First-principles data

r2SCAN gives BaGeN2 (Cmce) a bulk modulus K of 96 GPa.
r2SCAN predicts that MgPtAl2 (Cmcm) has a bulk modulus K of 106 GPa.
r2SCAN gives La6Ru2RhPt (R3) a bulk modulus K of 51 GPa.
r2SCAN predicts that Sc3GaS6 (Cmc21) has a bulk modulus K of 76 GPa.
r2SCAN predicts that Y2Ir4CuSi3 (P-4m2) has a bulk modulus K of 189 GPa.
r2SCAN gives Mg6RhPt2 (P-3m1) a bulk modulus K of 86 GPa.
r2SCAN+U predicts that SrMoO3 (P4/mmm) has a bulk modulus K of 183 GPa.
r2SCAN predicts that Ba3LaB24 (P4/mmm) has a bulk modulus K of 159 GPa.
r2SCAN gives Ta4CN (C2/m) a bulk modulus K of 281 GPa.
r2SCAN+U gives CoTi(SO4)3 (Cc) a bulk modulus K of 66 GPa.
r2SCAN predicts that SrPt(PO4)2 (C2/m) has a bulk modulus K of 80 GPa.
r2SCAN gives CaYNi2Si4 (Amm2) a bulk modulus K of 115 GPa.